DFT results

| crystal | space group | system | method | remark | result | observed |
|---|---|---|---|---|---|---|
| 3R-gallium(II) selenide | - | 2D form, 2-layer | LDA+SOC | - | electron affinity 4.26 eV | GaSe (phase not stated): electron affinity 3.35 eV |
| Zr3CN(0001) surface | R-3 | slab thickness = 21.1 Å | PBEsol | - | surface energy 2.96 J/m2 | - |
| PbSn2Se3(11-20) surface | P-3m1 | slab thickness = 4.2 Å | PBEsol | - | ionization energy 4.72 eV | - |
| Ni3PdPt2Si3 | Amm2 | - | SevenNet-l3i5 (machine-learned potential) | - | formation energy -0.56 eV/atom | - |
| CoAg | P-6m2 | - | LDA | - | lowest optical phonon at the zone centre (negative if imaginary) 105.6 cm⁻¹ | - |
| CdZn3S4 | P3m1 | neutral S vacancy defect (site 1 of 4), 32 atoms per supercell, pure elements as reference | PET-OMat-S+D3(BJ) (machine-learned potential) | - | formation energy 3.95 eV | - |
| Sb8SeSTe10 | P-1 | - | revPBE+D3(BJ) | - | energy of mixing from Sb4SeTe5 and Sb4STe5 in the C2/m structure 0.652 meV/atom | - |
| cadmium germanium nitride (CdGeN2) | P3m1 | substitutional C on the N site (next to 1 Ge), C doping level: 25% | PBEsol | - | lattice constant a 3.250 Å; lattice constant c 5.893 Å; mean distance from the doped site to its nearest neighbour 1.877 Å; change in volume per atom 0.476 % | - |
| ScH2Cl(11-20) surface | P6/mmm | slab thickness = 5.4 Å | LDA | doubtful: the gap is so narrow that the bands may be crossed or inverted | calculated band gap 0.06 eV | - |
| Hf2CuAl3 | R-3m | neutral Al-on-Cu antisite, 24-atom cell, from the pure elements | PBE | - | formation energy -0.31 eV | - |
| Al2PSb(11-20) surface | R3m | slab thickness = 4.1 Å | PBEsol | - | surface energy 0.55 J/m2 | - |
| AlBN2 | Pmc2_1 | neutral H interstitial defect, 64-atom supercell | RPBE | - | net spin moment of the cell 1 μB; largest spin moment on one atom 0.267 μB | - |
| Pd2Ga(010) surface | Pnma | slab thickness = 6.2 Å | PBE | - | density of states within about 0.2 eV of the Fermi level 0.443 states/eV per atom | - |
| MgCdAl4S8 | F-43m | - | HSE03 | - | calculated band gap 3.27 eV | - |
| silicon carbide (SiC) | C2 | neutral Si on the C site (site 1 of 3), 30-atom supercell | LDA | - | density of states within about 0.4 eV of the Fermi level 0.192 states/eV per atom | - |
| anti-NiAs-type rhodium monoboride(10-10) surface | - | slab thickness = 8.7 Å | PBEsol | - | density of states within about 0.2 eV of the Fermi level 0.222 states/eV per atom | - |
| PtNiAl2 | I4/mmm | - | SevenNet-0 (machine-learned potential) | - | formation energy -0.83 eV/atom | - |
| CdHg2Te3 | Cm | substitutional Bi on the Cd site, 1-in-5 replacement | PBEsol | - | calculated widest gap near the Fermi level 0.240 eV; calculated gap between filled and empty levels 0.000 eV | - |
| BaSrZrTiO6(100) surface | I-4 | slab thickness = 11.4 Å | MACE-MPA-0 (machine-learned potential) | - | surface energy 0.90 J/m2 | - |
| Al3Ga2AsSb4 | Cm | - | PET-OMAD-S (machine-learned potential) | - | formation energy -0.16 eV/atom | - |
| InGaN2(11-20) surface | P3m1 | slab thickness = 5.0 Å | revPBE+D3(BJ) | - | ionization energy 5.12 eV | - |
| α-cristobalite silicon dioxide | P4_12_12 | neutral interstitial O, O-rich environment, 24 atoms per supercell | LDA | - | formation energy 1.70 eV | - |
| InAlN2(11-20) surface | P3m1 | slab thickness = 6.7 Å | HSE06 | - | ionization energy 6.09 eV | - |
| SnGe2 | P3m1 | substitutional Si on the Ge site (next to 4 Sn), 1-in-16 replacement | r2SCAN+rVV10 | - | density of states within about 0.4 eV of the Fermi level 0.053 states/eV per atom | - |